First-principles data

Pr2Ni12As7 (P-6); r2SCAN; density 8.55 g/cm³; energy above competing phases 14 meV/atom; states at Fermi level 0.47 per eV per atom
orthorhombic UPr3O7 (No. 63); HSE06; density 7.39 g/cm³; energy above competing phases -39 meV/atom
CaCdW2O8 (I-4); r2SCAN; density 7.05 g/cm³; energy above competing phases 15 meV/atom; cohesive energy 5.95 eV/atom
triclinic Rb3Se5 (No. 1); r2SCAN+rVV10; density 3.90 g/cm³; energy above competing phases 57 meV/atom; cohesive energy 2.85 eV/atom